crystal, case, theory, remark, net Bader charge per unit area of the lower Rh [e/nm²], "electrons lost per unit area by the Ti₂ON (Bader analysis, negative if gained) [e/nm²]", net Bader charge per unit area of the upper Rh [e/nm²]
fcc-Rh(111)/melt-quenched-Ti₂ON/fcc-Rh(111) stack with a barrier of about 10 Å, "lowest-energy of 3 small models, layers bottom-up, close-packed directions parallel, leads aligned", DFT-r2SCAN, a learned potential made the glass, -6.8, 12.3, -5.4